First-principles data

With HSE12s, we obtain for a neutral copper monovacancy (VCu) (16-fold site) in Cu5Sn (F-43m) (24-atom cell) a density of states N(E) averaged over approximately EF ± 0.4 eV of 0.333 states/eV per atom.
With LDA, we obtain for ZrMoS2Te2 (P3m1) a density of states N(E) averaged over approximately EF ± 0.4 eV of 0.452 states/eV per atom.
With HSE06, we obtain for palladium-site lithium (LiPd) (5-fold site) in Ca2RhPd3Ge4 (P-4m2) (8.33% Li) a density of states N(E) averaged over approximately EF ± 0.4 eV of 0.342 states/eV per atom.
With r2SCAN, we obtain for a neutral oxygen monovacancy (VO) in BaW4O12 (Im-3m) (34-atom cell) a density of states N(E) averaged over approximately EF ± 0.4 eV of 0.245 states/eV per atom.
Calculations on a neutral tantalum monovacancy (VTa) (site 3 of 3) in ZrTa5Mo6 (C2/m) (24-atom cell) with r2SCAN yield a density of states N(E) averaged over approximately EF ± 0.4 eV of 0.960 states/eV per atom.
With r2SCAN, we obtain for Zn substituting for Li in Li3SrTa4O12 (Im-3) (1 in 6) a density of states N(E) averaged over approximately EF ± 0.4 eV of 0.176 states/eV per atom.
Calculations on vanadium-site hafnium (Hf_{V}) in MgCu2V2O8 (C2/m) (1 in 4) with BEEF-vdW (remark: not the ground state) yield a density of states N(E) averaged over approximately EF ± 0.4 eV of 0.171 states/eV per atom, a near-EF spin polarization of 59.33 %, a total spin magnetic moment of the cell of 2.999 μ_B and a highest spin moment of any atom of 0.506 μ_B.
Calculations on MnFePt6Ni (Fmm2) with optB88-vdW yield a density of states N(E) averaged over approximately EF ± 0.4 eV of 0.899 states/eV per atom, a near-EF spin polarization of 0.99 % and a highest spin moment of any atom of 3.471 μ_B.
With HSE06, we obtain for cobalt-site zinc (ZnCo) in Y5Co2Pt (Fmmm) (1 in 8) a density of states N(E) averaged over approximately EF ± 0.4 eV of 0.593 states/eV per atom.
With PBEsol, we obtain for tantalum-site tungsten (WTa) (site 2 of 2) in ZrTa4C5 (I4/mmm) (1 in 20) a density of states N(E) averaged over approximately EF ± 0.4 eV of 0.302 states/eV per atom.
With r2SCAN+D3(BJ), we obtain for NbWS2Se2 (C2/m) a density of states N(E) averaged over approximately EF ± 0.4 eV of 0.458 states/eV per atom.
With r2SCAN+SOC, we obtain for Pt substituting for Ti in rock-salt TiN (Fm-3m) (1 in 27) a density of states N(E) averaged over approximately EF ± 0.4 eV of 0.451 states/eV per atom.
With HSE06, we obtain for gold-site silver (AgAu) in Pd3AuBi6Sb2 (R-3) (1 in 4) a density of states N(E) averaged over approximately EF ± 0.4 eV of 0.377 states/eV per atom.
Calculations on Ba4SnPbBi5 (Pm) with r2SCAN yield a density of states N(E) averaged over approximately EF ± 0.4 eV of 0.451 states/eV per atom and a ΔE_mix vs. P2/m Ba4Sn2Bi5 and P2/m Ba4Pb2Bi5 of 0.075 meV atom⁻¹.
Calculations on Y5Ge3 (P63/mcm) with r2SCAN+rVV10 yield a density of states N(E) averaged over approximately EF ± 0.4 eV of 0.521 states/eV per atom.
Calculations on magnesium-site zinc (ZnMg) in Mg2NiCu3 (R-3m) (1 in 8) with r2SCAN yield a density of states N(E) averaged over approximately EF ± 0.4 eV of 0.382 states/eV per atom.
With r2SCAN, we obtain for a neutral Si-on-Fe antisite in FeCo3Si4 (R3) (32-atom cell) a density of states N(E) averaged over approximately EF ± 0.4 eV of 0.350 states/eV per atom, a total spin magnetic moment of the cell of 0.000 μ_B and a highest spin moment of any atom of 0.000 μ_B.
With vdW-DF-C09, we obtain for a neutral C interstitial in HfVAl2 (P4/mmm) (32-atom cell) a density of states N(E) averaged over approximately EF ± 0.4 eV of 0.742 states/eV per atom.
Calculations on copper-site nickel (NiCu) (site 1 of 2) in famatinite Cu3SbS4 (1 in 12) with r2SCAN yield a density of states N(E) averaged over approximately EF ± 0.4 eV of 0.340 states/eV per atom.
With HSE06, we obtain for Sr2RhAuN (P4/mmm) a density of states N(E) averaged over approximately EF ± 0.4 eV of 0.332 states/eV per atom, a G_VRH of 37.48 GPa, a VRH-averaged elastic modulus E of 95.77 GPa, an elastic modulus C11 of 109.8 GPa, an elastic modulus C12 of 26.32 GPa and an elastic modulus C13 of 34.84 GPa.
With BEEF-vdW, we obtain for Ca3Ni7Si2 (C2/m) a density of states N(E) averaged over approximately EF ± 0.4 eV of 0.555 states/eV per atom.
With PBEsol, we obtain for Hf substituting for Ta (15-fold site) in Ta3AlC (Cmcm) (8.33% Hf) a density of states N(E) averaged over approximately EF ± 0.4 eV of 0.409 states/eV per atom.
Calculations on Zr4Co3NiBi4 (P-43m) with HSE06 yield a density of states N(E) averaged over approximately EF ± 0.4 eV of 0.256 states/eV per atom and a ΔE_mix vs. F-43m ZrNiBi and F-43m ZrCoBi of 1.700 meV atom⁻¹.
With PBEsol, we obtain for aluminum-site lead (PbAl) in Ta2NiAl3 (R-3m) (1 in 12) a density of states N(E) averaged over approximately EF ± 0.4 eV of 0.501 states/eV per atom.